Simulation summary

At the DFT (r2SCAN) level, hexagonal magnesium rhodium aluminum germanide Mg$_{3}$RhAl$_{3}$Ge$_{2}$ (#189) shows a R at λ = 450 nm of 50 %, a R at λ = 550 nm of 55 %, a R at λ = 633 nm of 54 % and a R at λ = 650 nm of 53 %.
At the DFT (r2SCAN) level, orthorhombic intermetallic Ta$_{2}$NbIr (#40) shows a R at λ = 450 nm of 66 %, a R at λ = 550 nm of 62 %, a R at λ = 633 nm of 63 % and a R at λ = 650 nm of 62 %.